Calculated properties

1. hydroxylated (001) face of monoclinic-phase HfO2 bearing 7.6 bridging OH groups per square nanometer, C atom (in C12H29N3Ta; bonded to 3 H and C; one of 7 alike) of the adsorbed product of the step O-H* + Ta(NtBu)(NEt2)3 → O-Ta(NtBu)(NEt2)2* + HNEt2, adsorbed at a surface density of 0.95 × 10¹⁴ per cm²: r2SCAN+rVV10 (remark: the product may have lower forms) bond length C-H 1.09 Å, bond length C-C 1.53 Å, height above the adsorbate-free surface's top heavy atom 3.2 Å
2. thermal ALD of ruthenium films on Ru(0001) from RuH2(PF3)4, with CH3CH2OH as the second reactant, doses: 10 Pa for 2 s then 100 Pa for 10 s, with 5 s purges: a mean-field microkinetic model on rev-vdW-DF2 (worse than guessing on published processes) (remark: this model missed its lab check; unlimited, CVD-like growth from an endless supply of gas, with solid C favoured) net Ru growth per cycle (100 °C) 0.26 atoms/nm², net Ru growth per cycle (200 °C) 0.28 atoms/nm², net Ru growth per cycle (300 °C) 0.41 atoms/nm²
3. alpha-quartz SiO2, Al–S defect pair (Al_{Si}–S_{O}), charge +1, C1 symmetry, atom: the defect's Al, with 4 O as neighbours: r2SCAN (remark: the structure may be metastable in r2SCAN) on-site force constant (stiffest axis, with all other atoms held) 42.3 eV/Å², on-site force constant (middle axis, with all other atoms held) 22.3 eV/Å², on-site force constant (softest axis, with all other atoms held) 12.5 eV/Å²